{"formula": "PtCu5Al4", "sg": "P3m1", "case": "-1.2% biaxial strain in the (0001) plane", "xc": "TM", "remark": "doubtful", "density of states N(E) averaged over approximately EF ± 0.2 eV [states/eV per atom]": 0.298}
{"formula": "Cr2ZnN", "sg": "P63/mmc", "xc": "GGA-PBEsol", "density of states N(E) averaged over approximately EF ± 0.2 eV [states/eV per atom]": 0.665, "arithmetic mean of the Voigt and Reuss shear moduli [GPa]": 102.2, "Young's modulus E in the Hill approximation [GPa]": 255.5, "elastic stiffness coefficient c11 [GPa]": 288.4, "elastic stiffness coefficient c12 [GPa]": 27.11, "elastic stiffness coefficient c13 [GPa]": 171.3}
{"formula": "MoB", "sg": "I41/amd", "case": "at 2 GPa", "xc": "GGA-PBEsol", "density of states N(E) averaged over approximately EF ± 0.2 eV [states/eV per atom]": 0.324}
{"formula": "Rh6Pt", "sg": "#12", "case": "+1.6% uniaxial strain parallel to [010]", "xc": "r2SCAN+rVV10", "density of states N(E) averaged over approximately EF ± 0.2 eV [states/eV per atom]": 1.337, "E_strain [meV per atom]": 3.429, "uniaxial tensile stress (negative in compression) [GPa]": 4.932}
{"formula": "PtNi4Zn", "sg": "#65", "case": "AFM stacking of FM (001) layers", "xc": "r²SCAN", "density of states N(E) averaged over approximately EF ± 0.2 eV [states/eV per atom]": 1.512, "max. atomic spin moment ms [Bohr magnetons]": 0.000}
{"formula": "InS2", "sg": "#164", "xc": "GW (G0W0@PBE)", "density of states N(E) averaged over approximately EF ± 0.2 eV [states/eV per atom]": 0.620, "average band velocity magnitude at EF [10⁵ m/s]": 5.517}
{"formula": "MoCo3", "sg": "Pmmn", "xc": "GGA-PBEsol", "density of states N(E) averaged over approximately EF ± 0.2 eV [states/eV per atom]": 0.927, "DOS spin polarization near EF [%]": -10.90, "max. atomic spin moment ms [Bohr magnetons]": 0.649}
{"formula": "Mg2Au2Ga", "sg": "#71", "xc": "LDA", "density of states N(E) averaged over approximately EF ± 0.2 eV [states/eV per atom]": 0.276}
{"formula": "Ba2DyBiO6", "sg": "Fm-3m", "xc": "GGA-PBEsol", "remark": "doubtful: the average over energy may be far from the value at the Fermi level itself, and can even change the other way", "density of states N(E) averaged over approximately EF ± 0.2 eV [states/eV per atom]": 0.338}
{"formula": "AgMnSe2", "sg": "#160", "xc": "BLYP", "density of states N(E) averaged over approximately EF ± 0.2 eV [states/eV per atom]": 0.497, "average band velocity magnitude at EF [10⁵ m/s]": 3.129, "DOS spin polarization near EF [%]": 40.10, "max. atomic spin moment ms [Bohr magnetons]": 3.805}
{"formula": "Sc2RuPt", "sg": "#225", "xc": "LAK", "density of states N(E) averaged over approximately EF ± 0.2 eV [states/eV per atom]": 0.241, "average band velocity magnitude at EF [10⁵ m/s]": 5.281}
{"formula": "TiMn4In", "sg": "F-43m", "xc": "HSE", "remark": "doubtful", "density of states N(E) averaged over approximately EF ± 0.2 eV [states/eV per atom]": 0.420, "DOS spin polarization near EF [%]": -6.89, "max. atomic spin moment ms [Bohr magnetons]": 3.994}